DFT results

Q: What does HSE06 give for vacant O site in low-density amorphous InGaZnO4 (mass density 5.53 g/cm³) (site-averaged, N = 3, O-site neighbors: 1 In, 1 Ga, 1 Zn) (remark: a learned potential made the glass; not checked against measurements; the RPA puts such levels lower in energy; some of its traps are shallow in r2SCAN, and may ionise in a larger cell)?
A: The transition level ε(0/+2) measured down from the CBM is 0.29 eV, the thermodynamic transition level ε(+2/0) measured downwards from the CBM, after any downhill hop in each charge state is -0.11 eV and the +2/0 transition level below the conduction band, with both charges kept at one site is 0.29 eV.